Calculations on Zr3Pt3Sb4 (I-43d) with the learned potential PET-MAD (at r2SCAN's structures) yield a formation energy calculated with a machine-learned force field (MLFF) of -0.902 eV per atom, a ML-potential energy difference with respect to the mixture or the alternative candidate of 19 meV atom⁻¹ and a MLIP pressure at the DFT cell of -0.3 GPa.
Calculations on PtLi2H2 (Immm, orthorhombic) with the learned potential PET-MAD (at r2SCAN's structures) yield a formation energy calculated with a machine-learned force field (MLFF) of -0.557 eV per atom, a MLIP energy relative to the mixture of competing phases of other compositions of -30 meV atom⁻¹ and a MLIP pressure at the DFT cell of 0.2 GPa.
With the learned potential PET-OMATPES (at r2SCAN's structures), we obtain for PdNiLiGe (Pnma, orthorhombic) a formation energy calculated with a machine-learned force field (MLFF) of -0.438 eV per atom, a ML-potential energy difference with respect to the mixture or the alternative candidate of 44 meV atom⁻¹ and a MLIP pressure at the DFT cell of 0.0 GPa.